cubic Ni3Si (trinickel silicide) (space group Pm-3m, no. 221), sodium impurity atoms dissolved, rich limits from the elemental reference phases or the onset of spontaneous vacancy formation, neglecting secondary compound phases
functional: r2SCAN
remark: not checked against measurements
equilibrium activation energy of diffusion as an interstitial, from its most stable site (Ni-rich): 5.59 eV
equilibrium activation energy of diffusion as an interstitial, from its most stable site (Si-rich): 5.36 eV

fluorinated monoclinic HfO2(-111) at a coverage of 18.3 F nm⁻², one impact of a neutral 50 eV Ar atom, incident at 75° from the normal, on a line that passes 0.66 Å from F 1.8 Å above the top and 1.29 Å from F 1.0 Å above the top, slab at 0 K
functional: r2SCAN molecular dynamics
remark: one trajectory, not a mean
greatest depth of the Ar (below the host's highest atom, negative above it): -2.83 Å
closest approach of the projectile to any F atom: 1.49 Å
closest approach of the projectile to any Hf atom: 2.89 Å
greatest recoil energy of any of the slab's O atoms: 1.98 eV
greatest recoil energy of any of the slab's Hf atoms: 0.74 eV
greatest recoil energy of any of the slab's F atoms: 16.18 eV